Simulation summary

| Formula | Symmetry | Case | Theory | Remark | Result |
|---|---|---|---|---|---|
| amorphous ternary oxide containing gallium and zinc in a mole ratio of 5 to 1 | - | O atom (bonded to 3 Ga; 2.95 Å from the defect) at interstitial H (charge -1; as a hydroxyl; nearest metals Ga at 2.5 Å, Ga at 2.6 Å, Ga at 2.6 Å, Ga at 2.7 Å and Ga at 2.8 Å) | r2SCAN | such values missed their lab check; a learned potential made the glass; metals trap two of the electrons, and in HSE06 such forms are almost never as stable as charge +1 | C_Q (e²qQ/h) of ¹⁷O 5.45 MHz; EFG tensor asymmetry 0.58 |
| 4H-SiC (P63mc) with Sn on 0.781% of the C sites (3.8×10²⁰ cm⁻³) | - | periodic array of neutral dopants, site beside 4 Si (hexagonal), at the undoped r2SCAN lattice, site symmetry 3m, no spin-orbit coupling | TASK on r²SCAN geometries | not checked against measurements; another form is close in energy, and other methods may prefer it | conduction band edge shift ΔEc on doping (lowest split level) -0.125 eV; lowest-sublevel spectral weight of the split conduction band minimum (CBM) 29 %; ΔE of the second-lowest split CBM level (doped minus undoped) 0.017 eV; Bloch spectral weight of the next-to-lowest level of the split CB edge 66 % |
| OH-terminated amorphous Al₂O₃ (7.2 OH nm⁻²) | - | C6H6 adsorbed, lateral cell area: 1.11 nm² | transition-state theory on ωB97M-V//r²SCAN+rVV10 | not checked against measurements; includes a surface proton's move; one patch of a glass that a learned potential made; the slab has a lower form | Arrhenius activation energy for molecular desorption (250 °C) 0.60 eV; log10 k_des (k_des in s⁻¹) for desorption of the intact molecule at 150 °C 8.0; log10 k_des (k_des in s⁻¹) for desorption of the intact molecule at 250 °C 9.4; log10 k_des (k_des in s⁻¹) for desorption of the intact molecule at 350 °C 10.3; log10 k_des (k_des in s⁻¹) for desorption of the intact molecule at 450 °C 10.9 |
| the Ti vacancy on Si/Ti-terminated C49 TiSi2(001) | - | ideal cut | r2SCAN | this method missed its lab check on pure metals' adatoms; a lower path may exist; a lower form of the defect may exist; uses lower magnetic states in which it wasn't relaxed; this ideal face wouldn't be stable in equilibrium | Em (∥ [100]) 2.32 eV |
| 4H-SiC | - | substitutional Nb on the Si site (Nb(Si)), 4H phase, silicon k position, q = +1, 1×10²⁶ defects/m³, orientation-averaged, no scattering by free electrons or holes | PBEsol (partly with r²SCAN force constants) + T-matrix and Boltzmann transport | the same calculation in r2SCAN missed its lab check on dopants that give free carriers; the defect's scattering is probably a little low; from a small supercell, whose images affect the defect strongly | phonon thermal conductivity kph at room temperature for a Casimir length of 20 nm 24.5 W m⁻¹ K⁻¹; phonon thermal conductivity kph at room temperature for a Casimir length of 100 nm 50.1 W m⁻¹ K⁻¹; phonon thermal conductivity kph at room temperature for a Casimir length of 1000 nm 81.3 W m⁻¹ K⁻¹ |
| the reaction CH2CHCH2* → CH2CCH2* + H* on Ir(211) | - | - | r²SCAN+rVV10//rev-vdW-DF2 | not checked against measurements | reaction energy relative to isolated adsorbed species, without coadsorbate interactions 0.11 eV |
| methylated amorphous SiO2 (a model of SiOCH), with 2.8 Si-CH3 and 1.4 OH per nm² | - | reaction C-H* + RuO4 → C-(RuO4·H)* at a full inhibitor layer of butyltrihydroxysilane (bound by Si(nBu)(OH)3 → SiC4H11O3* + H*; 2.8 per nm²), less one molecule per cell,, 1.45 nm² cell, gas at 10 Pa | transition-state theory on r²SCAN+rVV10 | not checked against measurements; one patch of a glass that a learned potential made; the slab may have a lower form; with estimated vibrations | log10 of the net turnover frequency in s⁻¹ at 150 °C, neglecting competing reactions -5.6; log10 of the net turnover frequency in s⁻¹ at 250 °C, neglecting competing reactions -4.7; log10 of the net turnover frequency in s⁻¹ at 350 °C, neglecting competing reactions -4.3 |
| aqueous oxidation of the Si-H bond of SiH(SiH3)2-H (a cluster model of silicon) by H2O2 with H3O⁺ | - | +3 explicit H2O, [preassociated etchant] = 1 M, one-step oxidation | PBE0-D3(BJ)/SMD//B3LYP-D4 | this method missed its lab check | free energy of the pre-reaction complex with respect to the isolated reactants at 25 °C 16.9 kJ mol⁻¹; free energy of activation relative to isolated reactants at 25 °C for silicon–oxygen and hydrogen–oxygen bond formation with silicon–hydrogen and oxygen–oxygen bond cleavage and transfer of 2 H 118.4 kJ mol⁻¹; G_rel of the product complex (25 °C, reference: infinitely separated reactants) -391.5 kJ mol⁻¹ |
| 4H-SiC (P63mc) at a substitutional As doping level of 7.6×10²⁰/cm³ (1.56% of Si lattice sites) | - | periodic array of neutral dopants, site beside 4 C (quasi-cubic), at the undoped r2SCAN lattice, site symmetry 3m | r2SCAN | the same calculation in HSE06 missed its lab check; another form is close in energy, and other methods may prefer it | relative shift in the optical (conductivity) effective mass caused by the spin–orbit interaction (undoped host, rigid-band model, matched electron concentration) 0.0 % |
| amorphous InGaZnO4 of low density (5.24 g/cm³) | - | In atom (bonded to 4 O; 3.14 Å from the defect) at an O vacancy holding one H (charge -1; as H on metal; the missing O was bonded to 2 Ga and 1 Zn; nearest metals Ga at 1.4 Å, Ga at 1.4 Å, Zn at 1.9 Å, Ga at 3.8 Å and In at 3.8 Å) | LAK on r²SCAN geometries | such values missed their lab check, which had only other elements; a learned potential made the glass; metals trap two of the electrons, and in HSE06 such forms are almost never as stable as charge +1 | ¹¹⁵In nuclear quadrupole coupling constant (C_Q) 224 MHz |
| H-covered GaN(0001)-2×2 with N adatoms | - | reaction H* → H(g) (desorption of a radical) at a surface N adatom, 1.05 nm² cell | r²SCAN+rVV10 | - | length of the N-H bond before it breaks 1.02 Å |
| Ti(NMe2)4 adsorbed on Si0.5Ge0.5(100)-(2×1), with one H on each dimer atom | - | molecular adsorption, coverage 0.82 nm⁻² | rev-vdW-DF2//r²SCAN+rVV10 | not checked against measurements; one random arrangement of the alloy | adsorption energy, negative when adsorption is favourable -0.60 eV |
| O diffusion along the coincidence interface of Mo(110) with Ti-terminated TiN(111) | - | coincidence-site match of 14:13 surface cells, θ = 0.8°, TiN strain 0.2%, -2.7% | RPBE | the same calculation in r2SCAN missed its lab check; an idealized interface | segregation energy relative to the most stable site in bulk Mo (negative = favourable) -3.06 eV |
| an isolated pair of neutral P and Ca atoms | - | lowest electronic state found, relative to the separate atoms | scalar-relativistic PBE0 | not checked against measurements | E_int at R = 0.45 Å 945.2 eV; E_int at R = 0.5 Å 707.6 eV; E_int at R = 0.6 Å 428.4 eV; E_int at R = 0.7 Å 282.0 eV; E_int at R = 0.8 Å 190.9 eV; E_int at R = 0.9 Å 125.8 eV |
| bare Cu(111) slab | - | dichlorobis(cyclopentadienyl)hafnium adsorbed on a full inhibitor layer of aniline (bound by aniline → C6H6N* + ½ H2; 5.4 per nm²), less one molecule per cell,, cell footprint 1.48 nm², gas pressure set to 10 Pa | transition-state theory on r²SCAN+rVV10 | not checked against measurements; with estimated vibrations | log10 θeq of the intact molecule at 250 °C, neglecting reactions -8.4 |
| gadolinium substituted on the hafnium site at the 180° domain wall on (010) in ferroelectric Pca2_1 HfO₂ | - | Pbca-like wall, tetragonal mode reversed, polar layers in registry, charge state -1, defect at (0, 0, 0) in the nonpolar parent cell, one defect per 53 Å² of wall, wall motion with O passing through the cation plane | PBEsol on r²SCAN+rVV10 geometries | not checked against measurements; uncorrected for its images' field, which can attract the wall | ΔE‡ of the domain-wall step through the defect, easier direction 0.862 eV; migration barrier for the domain-wall step through the defect, harder direction 0.914 eV; ΔE_barrier for the DW to pass the defect, overall, easier direction 0.890 eV; largest overall uphill energy for the domain wall to get past the defect, harder of the two directions 0.938 eV |
| rutile SnO2 | P42/mnm | Al on Sn's site next to a vacancy of O, charge +2, spin 1/2, about Cs symmetry, nucleus: Sn with 6 O at 2.02 to 2.26 Å, 2.26 Å from the atom with the most spin | PBEsol on HSE06 geometries | the isotropic part lacks core polarization | ¹¹⁹Sn isotropic hyperfine parameter 104 MHz; axial hyperfine parameter b(¹¹⁹Sn) in A∥ = a + 2b 3.28 MHz |
| otherwise bare Si(001)-(2×1) with one P atom immediately beneath the site | - | reaction SiH3* → SiH2* + H* (decomposition of an adsorbed fragment; the group's H moves to a surface Si atom that is three or more bonds from its site, and its Si atom bonds to a surface Si atom that is two bonds from its site) at the two atoms of one dimer (Si-SiH3 and Si-H), 2.36 nm² slab cell | transition-state theory on HSE06-D3(BJ)//r²SCAN+rVV10 | r2SCAN+rVV10 missed its lab check on barriers; a bare dimer is flat rather than buckled in some state; a lower path may exist; its electronic state is in doubt | base-10 logarithm of the barrier-crossing rate constant in s⁻¹ at 400 °C 5.9; base-10 logarithm of the barrier-crossing rate constant in s⁻¹ at 600 °C 7.4; base-10 logarithm of the barrier-crossing rate constant in s⁻¹ at 800 °C 8.4; base-10 logarithm of the barrier-crossing rate constant in s⁻¹ at 1000 °C 9.1 |
| an isolated pair of neutral Sb and Xe atoms | - | lowest electronic state found, the interaction energy over the bare nuclei's repulsion | scalar-relativistic r²SCAN | not checked against measurements | screening function at an interatomic distance of 0.35 Å 0.0874; screening function at an interatomic distance of 0.4 Å 0.0701; screening function at an interatomic distance of 0.45 Å 0.0568; screening function at an interatomic distance of 0.5 Å 0.0467; screening function at an interatomic distance of 0.6 Å 0.0314; screening function at an interatomic distance of 0.7 Å 0.0218 |
| near-interface O vacancy in GeO₂/Ge(001) | - | layer: amorphous GeO₂, distance from interface 2: 3.5 Å, bonded atoms: 2 Ge | HSE06 | one site in one model; one charge is only metastable; this method missed its lab check | -1/-2 CTL referenced to the VBM of amorphous GeO₂ 4.56 eV; thermodynamic transition level (-1/-2), energy below the conduction band minimum of amorphous GeO₂ 0.62 eV |
| ZnHCl···AlH₂Cl product complex formed by gas-phase ligand exchange between ZnCl₂ and AlH₃ | - | multiplicity = 1 | ωB97X-D3(BJ) | - | Mayer bond order for the additional inter-reactant Cl-Al bond 0.73; sum of Hirshfeld charges on the atoms of the first reactant 0.04 e |
| gas-phase dissociation In(OH2)⁻ (in loosely held pieces) → In⁻ + H2O | - | - | ωB97M-V//ωB97X-D3(BJ) | not checked against measurements; an atom's spin-orbit lowering may be too small | energy of dissociation at 0 K 0.32 eV |
| deprotonation of aqueous C₆H₈NO₆⁻ to give C₆H₇NO₆²⁻ and H⁺ | - | ligand, in any protonation state: nitrilotriacetate | r²SCAN-D4/SMD//B3LYP-D4 with 12 explicit outer waters | the method's mean absolute error on like measurements is 2.0 log units | pKa value at 25 °C 3.0 |
| gas-phase oxidative addition of NH₃ to IrCl₃ to form IrH(NH₂)Cl₃ | - | - | transition-state theory with Eckart tunneling on PW6B95-D3(BJ)//ωB97X-D3(BJ) | the same calculation in ωB97M-V missed its lab check on rates; needs a change of spin, so may be far slower; may be far slower at low pressure; the pair may be trapped as a complex; strong spin-orbit coupling is left out | log10 k (k in cm³ molecule⁻¹ s⁻¹, 100 °C, triplet path, high-pressure limit) -13.5; log10 k (k in cm³ molecule⁻¹ s⁻¹, 200 °C, triplet path, high-pressure limit) -13.5; log10 k (k in cm³ molecule⁻¹ s⁻¹, 300 °C, triplet path, high-pressure limit) -13.5; log10 k (k in cm³ molecule⁻¹ s⁻¹, 400 °C, triplet path, high-pressure limit) -13.4 |
| pair of neutral B and Na atoms in vacuum | - | lowest-lying state found, measured from the free-atom dissociation limit | scalar-relativistic CCSD(T) | not checked against measurements | E_int at R = 2 Å -0.082 eV; E_int at R = 2.2 Å -0.565 eV |
| an intermediate of the gas-phase ligand exchange RhCl(PF3)2 + AlH(CH3)2 → RhH(PF3)2 + Al(CH3)2Cl | - | singlet, with both the old and the new bonds | PW6B95-D3(BJ)//ωB97X-D3(BJ) | not checked against measurements | relative enthalpy at 298 K (vs. separated reactants) -244.2 kJ mol⁻¹ |
| rock salt Al0.83Sc0.17N with La on 2.08% of the cation sites | - | stress-free, one quasi-random Al39Sc8LaN48 cell | PBEsol | not checked against measurements | lattice constant a 4.171 Å |
| an isolated pair of neutral Re and Pb atoms | - | lowest electronic state found | scalar-relativistic r²SCAN | - | HOMO level at 1.6 Å separation -4.47 eV; HOMO level at 1.8 Å separation -4.59 eV; HOMO level at 2 Å separation -4.69 eV; HOMO level at 2.2 Å separation -4.94 eV; HOMO level at 2.4 Å separation -4.83 eV |
| an isolated pair of neutral O and Si atoms | - | lowest electronic state found, classical scattering by the repulsive part of the potential, by centre-of-mass energy | scalar-relativistic LDA | not checked against measurements | momentum-transfer cross section at 100 eV 2.00 Å²; momentum-transfer cross section at 300 eV 1.05 Å²; momentum-transfer cross section at 1000 eV 0.439 Å²; momentum-transfer cross section at 3000 eV 0.173 Å² |
| pristine (-111) facet of monoclinic-phase HfO₂ | - | ordered monolayer of the sulfonic acid C18H38O3S (R-SO3H → RSO3* + H*, R = octadecyl, H* on a surface anion), packing density 2.29 molecules/nm², 1 per supercell | r²SCAN+rVV10 on rev-vdW-DF2 geometries | this kind of calculation missed its lab check; such changes were mostly too negative | change in work function after coating, taken as the vacuum-level step with band bending neglected -1.29 eV |
| N_O in amorphous In-Ga oxide (In:Ga = 3:1) | - | at the oxygen site bound to gallium at 1.81 and 1.99 Å and to indium at 2.10 Å before defect formation | r2SCAN | a learned potential made the glass; not checked against measurements, and a related check on crystals missed; a single hole may be bound too weakly; one site in one model; includes a lasting rearrangement of the glass | (0/1-) CTL below the CBM 0.36 eV; acceptor ionization energy (0/1-) 0.95 eV |
| Ru | P6₃/mmc, #194 | Y substitutional (Y(Ru)) | r²SCAN + defect scattering theory | - | isotropic average of the dilute-limit defect resistivity per at.% 6.78 μΩ cm per at.%; a-axis residual resistivity per atomic percent in the dilute limit 7.34 μΩ cm per at.%; c-axis residual resistivity per atomic percent in the dilute limit 5.64 μΩ cm per at.% |